First-principles data

Within ωB97M-V//ωB97X-D3(BJ), the gas-phase ion-pair formation e⁻ + FeF(CO)2 → Fe(CO)2⁺ + F⁻ + e⁻ (remark: not checked against measurements; a ground state's spin is unsure) is found to have a minimum energy thermochemically required for the reaction at 0 K of 8.04 eV.
a single Ge adatom on the Mo(110) surface was studied in transition-state theory on r2SCAN+rVV10 (remark: this method missed its lab check on barriers), where its per-path rate constant for hopping in the lowest-barrier direction at 25 °C equals 18 s⁻¹, its per-path rate constant for hopping in the lowest-barrier direction at 100 °C equals 3200 s⁻¹, its per-path rate constant for hopping in the lowest-barrier direction at 250 °C equals 1.2e+06 s⁻¹ and its per-path rate constant for hopping in the lowest-barrier direction at 400 °C equals 3.2e+07 s⁻¹.
The initial uptake of bis(ethylcyclopentadienyl)ruthenium after the inhibitor (dimethylamino)dimethyl(3,3,3-trifluoropropyl)silane (100 Pa; a layer with a one-molecule gap in each cell wherever it stays, which leaves SiOCH with none) on pristine Cu(111) against a methylated amorphous SiO$_2$ model of SiOCH bearing 2.8 Si-CH$_3$ and 1.4 OH groups per nm² (under 10 Pa of precursor) was studied in transition-state theory on rev-vdW-DF2//r2SCAN+rVV10 (no better than guessing on published processes) (remark: this method missed its lab check on sticking probabilities; first steps on ideal surfaces, not a film's selectivity; one patch of a glass that a learned potential made; the limits are for a further step that takes 1 s or no time; the slab may have a lower form; this approach missed its lab check on selectivity; uptake on Cu(111) may be too high; uptake on SiOCH may be too high), where its lower bound on the base-10 logarithm of the uptake rate on Cu(111) relative to SiOCH at 150 °C equals 12.1, its lower bound on the base-10 logarithm of the uptake rate on Cu(111) relative to SiOCH at 250 °C equals 11.2, its lower bound on the base-10 logarithm of the uptake rate on Cu(111) relative to SiOCH at 350 °C equals 8.9, its upper bound for the uptake rate on Cu(111) relative to that on SiOCH, as log10, at 150 °C equals 17.2, its upper bound for the uptake rate on Cu(111) relative to that on SiOCH, as log10, at 250 °C equals 13.0 and its upper bound for the uptake rate on Cu(111) relative to that on SiOCH, as log10, at 350 °C equals 10.4.
gaseous W(O)Me2 (name: dimethyloxotungsten) was studied in r2SCAN-D4//ωB97X-D3(BJ) (remark: not checked against measurements), where its anion vertical detachment energy equals 1.01 eV.
Within ωB97M-V//ωB97X-D3(BJ), the gas-phase ion-pair formation e⁻ + Bi(NMe2) → Bi⁺ + NMe2⁻ + e⁻ (remark: not checked against measurements; a ground state's spin is unsure; an atom's spin-orbit lowering may be too small) is found to have a minimum energy thermochemically required for the reaction at 0 K of 8.31 eV.
A native nitrogen interstitial in β-Si$_3$N$_4$ (space group P6$_3$/m) (net magnetization 1 μB (q = -2), 0 μB (q = -3), metastable geometry for q = -3) was studied in HSE06 (remark: one charge is never the lowest (negative U); such energies were too low in their lab check), where its vertical PL energy, conduction band electron captured by the defect at q = -2 equals 0.37 eV, its vertical optical transition energy for electron ionization at q = -3 equals 3.04 eV, its vertical emission energy for recombination of a valence band hole with the defect in charge state -3 equals 2.72 eV and its vertical optical transition energy for hole ionization at q = -2 equals 5.39 eV.
Randomly placed H atoms on N sites in TiN (space group Fm-3m) (12.0 per 100 lattice sites, or 24% of the N sites) was studied in PBEsol, where its typical H–H NN distance equals 2.94 Å, its typical interatomic distance from hydrogen to the closest nitrogen atom equals 2.93 Å, its typical interatomic distance from hydrogen to the closest titanium atom equals 2.07 Å, its typical N–N NN distance equals 2.96 Å, its typical interatomic distance from nitrogen to the closest titanium atom equals 2.04 Å and its typical Ti–Ti NN distance equals 2.88 Å.
a parallel bilayer of H-MoTe2 in AbA BcB stacking (under a vertical pressure of 2 GPa, sites lettered from the bottom, anions in capitals) was studied in r2SCAN+rVV10 (remark: not checked against measurements), where its E$_v$(Γ) vs. top-surface vacuum level equals -4.909 eV, its layer 1 contribution to the VBM (layers counted from the bottom) equals 47 %, its layer 2 contribution to the VBM (layers counted from the bottom) equals 53 %, its vacuum-aligned CBM at K (top-side vacuum reference) equals -3.999 eV, its proportion of the conduction-band-edge state localised in layer 1 from the bottom equals 100 % and its proportion of the conduction-band-edge state localised in layer 2 from the bottom equals 0.00 %.
Within r2SCAN+rVV10 on r2SCAN geometries, an Ba atom dissolved interstitially in amorphous Si$_3$N$_4$ (charge q = +2, E$_F$ − E$_{VBM}$ = E$_g$/2, mean of the per-cell minimum-energy sites) (remark: not checked against measurements; a learned potential made the glass; the guest binds to a flaw of the glass in some cells) is found to have a solution energy relative to bulk Ba of -1.11 eV and an insertion energy relative to an isolated Ba atom of -3.31 eV.
The reaction HfCl4 → HfCl3* + Cl* at a full inhibitor layer of acetylacetone (enol) (bound by Hacac → C5H7O2* + ½ H2; 2.4 per nm²), less one molecule per cell, on bare Pt(111) (1.67 nm² cell) was studied in optB88-vdW//r2SCAN+rVV10 (remark: not checked against measurements), where its reaction energy from the separated reactants to the adsorbed products equals -1.41 eV.
Within HSE06-D3(BJ)//r2SCAN+rVV10, the reaction MoO2Cl2 → MoO2Cl* + Cl* at a full inhibitor layer of 3-hexyne (bound by hexyne + H* → C6H11*; 2.5 per nm²) on a-HfO$_2$ with a surface OH coverage of 6.7 per nm² (1.19 nm² supercell) (remark: not checked against measurements; from a constrained structure, not a true saddle; one patch of a glass that a learned potential made; the true top may be higher) is found to have an E$_{TS}$ − E(separated reactants) of -0.43 eV and a ΔE‡ shift of the TS level by the inhibitor (inhibited − uninhibited, best site on each) of 1.41 eV.
Within r2SCAN-D4//ωB97X-D3(BJ), the gas-phase TaI$_5$ + Al(CH$_3$)$_3$ ligand-exchange product complex before dissociation into Ta(CH$_3$)I$_4$ and Al(CH$_3$)$_2$I (singlet spin state) (remark: not checked against measurements) is found to have a ΔH(298 K) relative to separated reactants of -82.4 kJ/mol.
gaseous TiCp(NH2)3 (name: triamido(cyclopentadienyl)titanium) was studied in binary-encounter-Bethe (BEB) theory on Hartree-Fock orbitals with an ωB97M-V threshold (remark: not checked against measurements; Hartree-Fock's electronic state may differ from DFT's), where its total electron-impact ionization cross section at 70 eV equals 22.0 Å², its total electron-impact ionization cross section at 100 eV equals 21.5 Å², its total electron-impact ionization cross section at 200 eV equals 17.3 Å², its total electron-impact ionization cross section at 500 eV equals 10.3 Å² and its total electron-impact ionization cross section at 1000 eV equals 6.25 Å².
Within HSE06 (relaxed in HSE06), one N atom replacing one O atom in amorphous In-Ga-Zn oxide (In:Ga:Zn atomic ratio 2:3:1) (remark: a learned potential made the glass; not checked against measurements, and a related check on crystals missed; the sites that gave a value needn't be typical) is found to have a σ(ΔE$_{rxn}$) over sites for filling V_O from ½N$_2$ (q = 0 → -1, E$_F$ = E$_C$) of 0.59 eV and a σ(ΔE$_{rxn}$) over sites for filling V_O from ½N$_2$ (q = +2 → -1, E$_F$ = E$_C$) of 0.91 eV.
Within rev-vdW-DF2 on r2SCAN+rVV10 geometries, isolated Zr atom on defective free-standing ML 1H-MoS$_2$ (one V_S, upper S sublayer) (remark: the same calculation in r2SCAN+rVV10 missed its lab check) is found to have an E$_b$ at the lowest-energy site, relative to the free atom (positive = bound) of 6.94 eV, a transition-state energy for penetration relative to the free atom of -1.74 eV, an energy at the global minimum site vs. adatom on the pristine sheet of -3.54 eV and a transition-state energy for passing through the sheet, relative to an adatom on the pristine sheet of 1.67 eV.
The etch step F2(g) → F (on a further Si and a further Si) + F (on the site's neighbour Si), with the surface's Si-Si parted (the first reaction of F2 near the Si-Si back bond of (*Si)2(*SiH)SiH; biaxially strained by +2%) on Si(100)-(2×1), with one H on each dimer atom (1.23 nm² cell) was studied in r2SCAN+rVV10, where its zero-point energy difference, product minus isolated reactants equals 0.04 eV.
Within transition-state theory on HSE06-D3(BJ)//r2SCAN+rVV10 with a ωB97M-V cluster correction, the etch step (*O)3Si(CH3) + HF(g) + HF(g) → (*O)3SiF + CH4(g) + HF(g) (HF replacing CH3, with a second HF as the proton's relay) on amorphous SiO$_2$ surface bearing 4.1 Si-CH$_3$ groups per square nanometer (Si center with bond distances of 1.62, 1.64 and 1.67 Å to O and 1.85 Å to C before reaction, 1.85 Å bond cleaved, 1.45 nm² simulation cell) (remark: r2SCAN+rVV10 missed its lab check on barriers; may include the release of crowding strain; one patch of a glass that a learned potential made; one site of one small amorphous model) is found to have a log base 10 of the per-second reaction rate constant of the adsorbed species at 25 °C of -28.5, a log base 10 of the per-second reaction rate constant of the adsorbed species at 250 °C of -11.5 and a log base 10 of the per-second reaction rate constant of the adsorbed species at 600 °C of -2.5.
Within r2SCAN-D4//PBE0-D3(BJ), the gas-phase reaction Hf(CH3O)(MeCp)2(CH3) → Hf(MeCp)2(CH3) + CH3O (remark: not checked against measurements) is found to have a heat of reaction, ΔH, at 298 K of 425.3 kJ/mol.
An ordered monolayer of the phosphonic acid C4H11O3P (R-PO(OH)2 → RPO3H* + ½ H2, R = butyl) on bare Cu(111) substrate (surface density 5.21 molecules per nm², 2 in each cell) was studied in rev-vdW-DF2 (remark: this kind of calculation missed its lab check), where its monolayer thickness (top atom of the uncoated surface to top atom of the molecules, excluding H) equals 7.7 Å.
Within r2SCAN with HSE06 band edges, Hf on Ga's site in zinc-blende GaAs (space group F-43m) (remark: spin-orbit coupling matters here, and is left out; less sure for a partly filled d or f shell; this method missed its lab check) is found to have an ε(+/0) − E$_v$ of 1.27 eV and an E$_c$ − ε(+/0) of 0.09 eV.
Within ωB97M-V//r2SCAN+rVV10, the reaction Zr(CF3COO)2* + F* + CF3COOH(g) → Zr(CF3COO)3* + HF(g) at a top Zr atom (originally bonded to 6 F) on β-ZrF4(100) (1.54 nm² cell) (remark: not checked against measurements) is found to have an energy of reaction for ligand uptake of -0.35 eV.
A Cl atom (bonded to Ti, and to Si of the surface; one of 2 alike) of intact adsorbed TiCl4 on Si-terminated bare CoSi$_2$(111) surface (outermost trilayer Si-Co-Si) (coverage = 0.91/nm2) was studied in PBEsol ΔSCF on r2SCAN+rVV10 geometries (remark: its lab check passed, but had no case like this; at best metastable, as a reacted form is lower), where its Cl 2p3/2 binding energy (referenced to the Fermi level, calibrated to one measured line) equals 198.82 eV.
a (001)-oriented ferroelectric BaTiO$_3$ film (P4mm) sandwiched between short-circuited ruthenium-terminated RuAl(001) electrodes (16 cation planes thick, ending in TiO2 below and BaO above, CsCl-type RuAl strained to fit the film, abrupt single-domain model, polarized away from the top interface) was studied in LDA on r2SCAN+rVV10 geometries (remark: not checked against measurements; the electrode is strained by up to 5.9%; carriers spilled into the film in r2SCAN+rVV10, so barriers and fields reflect a pinned band edge, not the interface), where its internal electric field along the film normal (positive along the polarization) equals 0.1 MV/cm.
An In atom (bonded to 6 O at 2.08 to 2.30 Å) in amorphous In-Ga-Zn-O (In:Ga:Zn = 10:1:1) (sample 4, generated by quenching, no defect introduced) was studied in r2SCAN with semicore states (remark: such values missed their lab check, which had only other elements; a learned potential made the glass; the sign means little, as η is near 1), where its ¹¹⁵In C_Q equals 140 MHz.
Within r2SCAN+rVV10, tetragonal (P42/nmc) Hf0.5Zr0.5O2 with Y on 12.5% of the cation sites and compensating vacancies on 3.12% of the O sites (clamped to the polar phase's (001) plane at 0% biaxial strain, in its own lowest orientation, one quasi-random Hf14Zr14Y4O62 cell) (remark: the tetragonal cell is distorted, and is tetragonal only on average) is found to have an Y effective coordination number of 7.7, a mean interatomic distance from Y to its bonded neighbors of 2.331 Å, a Hf effective coordination number of 6.5, a mean interatomic distance from Hf to its bonded neighbors of 2.134 Å, a Zr effective coordination number of 6.5 and a mean interatomic distance from Zr to its bonded neighbors of 2.144 Å.
Within rev-vdW-DF2//r2SCAN+rVV10, PH$_3$ on AlN(0001) where each top Al atom carries either NH$_2$ (three in four) or NH$_3$ (one in four) (coverage 1.00 × 10¹⁴ cm⁻², molecular state) (remark: not checked against measurements; the slab has an unscreened polarization field) is found to have a ΔE$_{ads}$ (negative means binding) of -0.20 eV.
Within optB88-vdW//rev-vdW-DF2, SiFI3(ads) on NiSi2(111) with Si termination (remark: the same calculation in rev-vdW-DF2 missed its lab check on binding energies) is found to have an adsorption free energy in the harmonic approximation at 200 °C and 10 Pa of 0.55 eV, an adsorption free energy in the harmonic approximation at 300 °C and 10 Pa of 0.81 eV and an adsorption free energy in the harmonic approximation at 400 °C and 10 Pa of 1.08 eV.
Within rev-vdW-DF2, Al(CH3)ClF adsorbed on Al-terminated γ-TiAl(110) (remark: this method missed its lab check) is found to have a binding energy to the surface (negative if bound) of -1.81 eV and an E$_f$ [Al(s)/CH$_4$(g)/HCl(g)/HF(g)/H$_2$(g) references] of -3.60 eV.
the Σ5 (310)[001] symmetric tilt GB in CsCl-type NiAl with S on Al sites (1.29 solutes per nm² of boundary) was studied in RPBE (remark: not checked against measurements), where its segregation energy from the same sort of site in bulk NiAl (negative if bound) at the most stable site equals -1.41 eV.
S on C's site next to interstitial H in 4H-SiC (space group P63mc) (4H polytype, charge +1, Cs symmetry, atom: the defect's H, with 3 Si as neighbours) was studied in r2SCAN, where its Einstein frequency along the stiffest axis (all other atoms fixed) equals 2150 cm-1, its middle principal Einstein frequency of the atom with the rest of the lattice held fixed equals 1402 cm-1 and its Einstein wavenumber along the softest principal axis (all other atoms fixed) equals 1289 cm-1.
a free-standing (111) film of 2 cation layers cut from polar orthorhombic (Pca21) ZrO2 (polar axis c, 1×2 cell, with 1 × (O²⁻ added on the positive face and O²⁻ taken off on the negative face) per 92 Å² cell, faces named by its polarization as cut) was studied in LDA on r2SCAN+rVV10 geometries (remark: not checked against measurements), where its parent-crystal ΔE vs. bulk monoclinic (P21/c) equals 40.1 meV per cation.
Within ωB97M-V//ωB97X-D3(BJ), gaseous Co (name: cobalt atom) (remark: not checked against measurements) is found to have an adiabatic electron affinity E$_{ea}$ of 1.00 eV.